First-principles data

1. a 5-atom Al cluster on Mo(110), lowest flat-lying form: r2SCAN+rVV10 min. d(Al–Al), intracluster 2.65 angstrom, shortest interatomic distance to Mo in the surface 2.60 angstrom, total Bader charge of the cluster 1.97 e, cluster-projected net spin moment, Hirshfeld scheme 0.0 μ_B, cluster–support adhesion energy, E_adh (gas-phase cluster fixed in the adsorbed geometry as reference, positive for binding) 13.89 eV
2. oxygen vacancy (V_O) in a-Ga2O3, Fermi level at the conduction band edge, relative to ½O2: HSE06 (relaxed in HSE06) (remark: a learned potential made the glass; not checked against measurements) sample-to-sample standard deviation of the lowest-energy-site formation energy, charge state +2 0.36 eV, sample-to-sample standard deviation of the lowest-energy-site formation energy, charge state 0 0.14 eV
3. α-aluminum oxide (space group No. 167), pair made of a H interstitial and N at the O position (H_i–N_O), charge -1, spin 1/2, about C1 symmetry, nucleus: O with 4 Al at 1.83 to 2.00 Å and 1 H at 2.02 Å, 2.02 Å from the atom with the most spin: r2SCAN on HSE06 geometries (remark: this charge is never the stable one; in a test radical the isotropic part was over 25% off the all-electron value) isotropic hyperfine parameter a for ¹⁷O -43.7 MHz, ¹⁷O dipolar hyperfine coupling T (A∥ = a_iso + 2T) -10.4 MHz
4. gaseous Mg(tBu)Cl⁻, doublet, anion of: (tert-butyl)chloromagnesium: ωB97X-D3(BJ) Mg partial atomic charge (Hirshfeld) 0.05 e, sum of Hirshfeld atomic charges over the CMe₃ group -0.55 e, Cl partial atomic charge (Hirshfeld) -0.50 e, unpaired spin population on magnesium from Hirshfeld analysis 0.81, Hirshfeld spin population on the tert-butyl ligand 0.15, unpaired spin population on chlorine from Hirshfeld analysis 0.04
5. Zr (space group P63/mmc), Ti on Zr's site: r2SCAN magnetic moment on the Ti atom 0.0 μ_B, relaxation volume ΔV_rel -6.2 Å3, d_min(Ti-Zr) 3.13 angstrom
6. amorphous In-Ga-Zn-O (In:Ga:Zn = 1:1:2), Zn atom (bonded to 4 O; 3.75 Å from the defect) at an O vacancy (charge 0; the missing O was bonded to 1 Ga and 2 Zn; nearest metals Ga at 1.5 Å, Zn at 1.6 Å, Zn at 1.7 Å, Zn at 3.2 Å and Ga at 3.3 Å): r2SCAN (remark: such values missed their lab check; a learned potential made the glass) nuclear quadrupole coupling constant C_Q of ⁶⁷Zn 26.1 MHz, quadrupolar asymmetry parameter η_Q 0.77
7. an extra P atom in amorphous W2N, relaxed from the largest voids, mean over sites: r2SCAN (remark: not checked against measurements; a learned potential made the glass; the glass settled further at some sites) incorporation energy with respect to bulk P -0.80 eV
8. am-InGaZnO4, O atom (neighbours Ga at 1.91 Å (which has 5 O), Zn at 2.01 Å (5 O), In at 2.08 Å (4 O); 2.61 Å from the defect) at an O vacancy (charge 0; the missing O was bonded to 2 In, 1 Ga and 1 Zn; nearest metals In at 1.8 Å, Zn at 1.9 Å, Ga at 2.2 Å, In at 2.7 Å and Zn at 3.2 Å), broadened by 1 eV, energy scale aligned to the experimental peak of ZnO: r2SCAN with half a core hole (remark: not checked against measurements; a learned potential made the glass) O K-edge XANES peak height (absolute cross section, peak 1 of 3) 1.08 Mb, O K-edge absorption cross section at the 2nd of 3 peaks 0.78 Mb, O K-edge absorption cross section at the 3rd of 3 peaks 0.44 Mb
9. reaction CNH* → CN* + H* on Al/Ni-terminated NiAl(110) precovered with 6.4 CN per nm², slab cell with a surface area of 0.94 nm²: rev-vdW-DF2 (remark: the layer rearranges into a higher form than its reference, and a lower one may exist) N-H separation at the saddle point for the dissociating bond 1.44 angstrom, TS imaginary mode frequency with a frozen slab (absolute value) 1120 cm⁻¹, q_Bader(ads) at the TS -0.68 e, zero-point vibrational energy correction to the forward reaction barrier -0.16 eV
10. clean Si0.5Ge0.5(001)-2×1, band of the Ge-H stretch of GeH3 bonded to Si (one mode per cell) at the reacting site after the step GeH4(g) → GeH3* + H* (at the two atoms of one dimer (bare Si and bare Si)), 2.5 nm² per periodic cell: r2SCAN+rVV10 (remark: the product may have lower forms) average length of the stretching bonds 1.530 angstrom, bond-projected interatomic force constant in Cartesian coordinates 15.6 eV/Å²
11. clean tungsten (110) surface, reaction Mo(CO)6 → Mo(CO)5* + CO* at a full inhibitor layer of benzotriazole (bound by benzotriazole → C6H5N3*; 2.0 per nm²), in-plane cell area 1.48 nm²: rev-vdW-DF2//r2SCAN+rVV10 (remark: not checked against measurements) reaction energy before product desorption, relative to the separated reactants -1.61 eV
12. low-cristobalite SiO2(101) (single-silanol coverage: 4.9 nm⁻²), band of the symmetric Si-O stretch of O bonded to C and Si (mixed with the skeletal bend at Si bonded to C and three O; the higher in wavenumber of 2 such; one mode per cell) at the reacting site after the step O-H* + SiPh(OMe)3 → O-SiPh(OMe)2* + MeOH, 1.6 nm² per periodic cell: rev-vdW-DF2 (remark: the product may have lower forms) average length of the stretching bonds 1.654 angstrom
13. single niobium adatom on suspended monolayer WS2 (1H polytype) without defects: rev-vdW-DF2 on r2SCAN+rVV10 geometries (remark: not checked against measurements; a trap on the path costs more to leave; assumes that the spin changes freely) activation energy for penetration of the sheet from the site where it lands 2.78 eV
14. O vacancy near the interface of SiO2 on Si0.75Ge0.25(001) strained to Si, 0.9 Å into the Si0.75Ge0.25 from interface 1, total charge 0, reaction: Si-Si + HF → Si-F + H-Si: r2SCAN (remark: one path at one site in one model; the reactants have a lower arrangement; only H's modes are counted, with one too many at the saddle; not checked against measurements) ΔE_ZPE‡ (forward, H) -0.082 eV, ZPE(TS) − ZPE(initial state), D isotope -0.058 eV, zero-point energy correction to the reverse barrier for hydrogen -0.007 eV, zero-point energy correction to the reverse barrier for deuterium -0.005 eV, zero-point energy of the products minus that of the reactants, with hydrogen -0.075 eV, ΔE_ZPE (reaction, D) -0.053 eV
15. aluminum nitride, Ca at the Al position (CaAl), 1E20 defects/cc, defect charge -1, free-carrier scattering off: PBEsol (partly with r2SCAN force constants) + T-matrix and Boltzmann transport (remark: the same calculation in r2SCAN missed its lab check on dopants that give free carriers) average defect scattering rate of 2 THz phonons from mass contrast alone 0.033 ns⁻¹, average defect scattering rate of 3 THz phonons from mass contrast alone 0.19 ns⁻¹, average defect scattering rate of 4 THz phonons from mass contrast alone 0.72 ns⁻¹, average defect scattering rate of 6 THz phonons from mass contrast alone 8.3 ns⁻¹, average defect scattering rate of 8 THz phonons from mass contrast alone 19 ns⁻¹, average defect scattering rate of 12 THz phonons from mass contrast alone 17 ns⁻¹
16. a 4-layer stack of MoS2 in AbA BcB CaC BcB stacking, sites lettered from the bottom, anions in capitals: rev-vdW-DF2 with spin-orbit coupling (remark: not checked against measurements) difference in mean electrostatic potential at the atomic sites (layer 2 minus layer 1, counted from the bottom) -52.8 mV, difference in mean electrostatic potential at the atomic sites (layer 3 minus layer 2, counted from the bottom) -61.3 mV, difference in mean electrostatic potential at the atomic sites (layer 4 minus layer 3, counted from the bottom) 51.1 mV
17. Si-substituted Pca2₁ HfO2, 6.25% of cation sites, (111) film, +2% biaxial strain, Hf30Si2O64 SQS cell, homogeneous polarization switching with polar and spacer layers interchanged: LDA (remark: not checked against measurements; the polar phase is strongly distorted; another path to the same state is lower) polarization reversal barrier 51.5 meV per formula unit
18. amorphous In-Ga-Zn oxide (In:Ga:Zn = 5:1:6), O atom (bonded to 3 In and 1 Zn; 3.94 Å from the defect) at an O vacancy (charge +2; the missing O was bonded to 4 In; nearest metals In at 1.8 Å, In at 2.2 Å, In at 2.2 Å, In at 2.8 Å and In at 3.6 Å): HSE06 on r2SCAN geometries (remark: such values missed their lab check; a learned potential made the glass; includes a lasting rearrangement of the glass; the sign means little, as η is near 1) ¹⁷O QCC (C_Q) 1.23 MHz
19. CH2CCHCCH adsorbate on PtSi(011) with Si termination, indexed with axes b < a < c: rev-vdW-DF2 minimum adsorbate–surface C–Si distance 1.88 angstrom, longest carbon-hydrogen bond length in the adsorbate 1.10 angstrom, length of the longest C-C bond within the adsorbed species 1.48 angstrom
20. beta-silicon nitride, Fe interstitial (Fe_i), charge +2, spin 2, about Ci symmetry, nucleus: Si with 4 N at 1.72 to 1.78 Å, 3.47 Å from the atom with the most spin, mean of 2 alike, the highest in isotropic coupling's size of 3 such: r2SCAN on HSE06 geometries N↑ − N↓ in the atom's Voronoi cell 0.001 electrons
21. gas-phase ligand exchange Ir(MeCp)(cod) + AlH3 → IrH(cod) + AlH2(MeCp), cod: 1,5-cyclooctadiene: ωB97M-V//ωB97X-D3(BJ) (remark: not checked against measurements; one step's saddle wasn't found in DFT) ΔH_TS (298 K, singlet, step 1 of 2, vs. separated reactants) 30.5 kJ/mol
22. a-GaZnO (Ga:Zn = 1:2), Ga atom (neighbours O at 1.82, 1.84, 1.87 and 1.88 Å; nearest metal Zn at 2.85 Å), quenched, defect-free, sample ID 2: r2SCAN ΔSCF (remark: not checked against measurements; a learned potential made the glass) Ga 2p core-level shift (CLS) from the mean Ga binding energy in the pristine film -0.37 eV
23. Ir_Ru in a-Ru50Zr50, site average: RPBE on r2SCAN geometries (remark: not checked against measurements; a learned potential made the glass) ΔE_sub, reference: bulk Ir, bulk Ru -0.88 eV
24. clean C54-TiSi2(001), reaction MoO2Cl2 → MoO2Cl* + Cl* at a full inhibitor layer of acetic acid (bound by AcOH → C2H3O2* + H*; 3.2 per nm²), less one molecule per cell,, in-plane cell area 1.57 nm²: r2SCAN+rVV10 (remark: the slab has a lower form) Mo–Cl distance between the reacting atoms in the transition state 2.97 angstrom, Mo–Si distance between the reacting atoms in the transition state 2.52 angstrom, Cl–Si distance between the reacting atoms in the transition state 2.78 angstrom
25. HF* dissociation to F* and H* on the Cu(111) surface: r2SCAN+rVV10//rev-vdW-DF2 (remark: the same calculation in rev-vdW-DF2 missed its lab check) E_a from the adsorbed reactant 0.77 eV, apparent activation energy relative to the gas-phase reactant 0.57 eV
26. the fcc Ir(111) / 4 atomic planes of bcc W(110) / fcc Ir(111) junction, listed from the bottom up, matched at 15:14:15 surface cells, strained by up to 1.8%, each crystal's close-packed rows turned from the last one's by 11° then 11°, the two leads aligned: r2SCAN (remark: an idealized interface) Q_Bader/A of the lower Ir -5.2 e/nm², tungsten net Bader charge per unit area 10.3 e/nm², electrons lost per unit area by the upper Ir (Bader analysis, negative if gained) -5.2 e/nm²
27. clean rhodium (111) surface, reaction MoCl5 → MoCl4* + Cl*, in-plane cell area 0.99 nm²: optB88-vdW//r2SCAN+rVV10 (remark: r2SCAN+rVV10 missed its lab check on barriers; its electronic state is in doubt; r2SCAN+rVV10's magnetism here may be an artefact) activation energy E_a referenced to the adsorbed state 0.15 eV, apparent activation energy relative to the separated reactants -4.08 eV
28. tungsten(VI) oxide (space group No. 14), P at the W position (PW): r2SCAN no. of unpaired e⁻ (charge +3) 0.0, no. of unpaired e⁻ (charge +2) 1, no. of unpaired e⁻ (charge -1) 0.0, P local moment for q = +2 (PAW sphere) -0.01 μ_B
29. dihafnium silicide (space group No. 140), (111)-oriented single crystal, current in the (111) plane at 90° to [10-1], completely diffuse boundary scattering at the surfaces: r2SCAN + a Boltzmann size-effect model (remark: not checked against measurements; its bulk resistivity comes from a calculation that missed its lab check) thin-film resistivity at 295 K and 5 nm thickness 60.1 micro-ohm cm, thin-film resistivity at 295 K and 10 nm thickness 45.8 micro-ohm cm, thin-film resistivity at 295 K and 20 nm thickness 38.0 micro-ohm cm
30. Al3Ti (space group I4/mmm), Al on Ti's site paired with one Ti vacancy, D022 structure: r2SCAN (remark: this method missed its lab check on diffusion in compounds) migration barrier in the basal plane 3.31 eV, basal-plane diffusion activation energy Q, E_f + E_m, stoichiometric composition at 300 °C 6.04 eV, in-plane (basal) migration barrier E_m (reference: lowest metastable intermediate on the path) 3.16 eV, c-axis migration barrier 4.40 eV, c-axis diffusion activation energy Q, E_f + E_m, stoichiometric composition at 300 °C 7.13 eV, E_m (∥ c) from the lowest metastable minimum on the path 4.25 eV
31. elementary step *HCHO → *HCO + *H on the Ni/Si-terminated (010) facet of NiSi in the cell setting with b < a < c: harmonic transition-state theory on rev-vdW-DF2 (remark: this method missed its lab check on barriers) base-10 logarithm of the forward reaction rate constant in s⁻¹ at 200 °C 4.7, base-10 logarithm of the forward reaction rate constant in s⁻¹ at 300 °C 6.1, base-10 logarithm of the forward reaction rate constant in s⁻¹ at 400 °C 7.1, log10 k_b (s⁻¹ per site, unit coverages) at 300 °C 8.1, log10 of the reaction probability per incident gas molecule at 300 °C 0.0
32. electron ionization of gaseous ZrF2(OH) with neutral loss of ZrF2 to leave OH⁺ and 2 free electrons: ωB97M-V//ωB97X-D3(BJ) (remark: not checked against measurements; a ground state's spin is unsure) thermochemical reaction threshold ΔE(0 K) 18.73 eV